a-InGaZnO₄ cooled at a rate of 3 × 10¹² K/s, O atom (bonded to 1 In, 1 Ga and 1 Zn; 2.47 Å from the defect) at interstitial H (charge -1; as H on metal; nearest metals Zn at 1.7 Å, In at 2.0 Å, Ga at 2.4 Å, Zn at 3.0 Å and Ga at 3.1 Å) by r2SCAN meta-GGA (remark: not checked against measurements; a learned potential made the glass; usually not the lowest form at this charge; without the cell's charged background, about 0.2 eV higher per unit of positive charge; with the core hole its sign may differ) => initial-state O 1s core-level binding energy shift relative to the O average in the defect-free film -0.56 eV, initial-state O 1s core-level binding energy shift relative to the same atom in the defect-free structure -0.54 eV